Computed values

GdCu2Ge2 in I4/mmm, #139 by PET-OMat-S (machine-learned potential) → E_form -0.5 eV/atom
BaSrAl4Ge4 in Cmmm, #65 by r²SCAN (remark: doubtful: it relaxed to a cell whose proportions differ from the given one's by over 8%) → atomic volume 23 Å³ per atom